Q: What does PBE+U give for hexagonal Eu2Co12P7 (P-6)?
A: The net magnetic moment is 0.8 μB per atom.